First-principles data

## slab model of the antipolar orthorhombic Pbca ZrO₂ (100) surface (free-standing, 6 cation layers), indexed on a 10.1 × 5.3 × 5.1 Å cell, 1×2 cell, bare
one-shot HSE06 on r2SCAN+rVV10 orbitals and geometries results
remark: not checked against measurements
surface formation energy (mean of both faces): 1.8 J m-2
ΔE_tot w.r.t. the bulk P21/c phase: 542.8 meV per cation
bulk energy of the parent phase with respect to monoclinic P21/c bulk: 54.5 meV per cation